DFT results

With r²SCAN, on the structure from r²SCAN, we obtain for technetium zinc gallium silicide (Tc5ZnGa3Si6) (space group Cc) an electronic permittivity in r2SCAN of 24.19.

Calculations on RbTaCl6 (space group F-43m) (temperature: 600, doping: 21) with a relaxation time of 10 fs in r²SCAN yield a peak power factor with electrons at 600 K for 10 fs of 39.9 μW/(cm K²) and a peak power factor with holes at 600 K for 10 fs of 41.6 μW/(cm K²).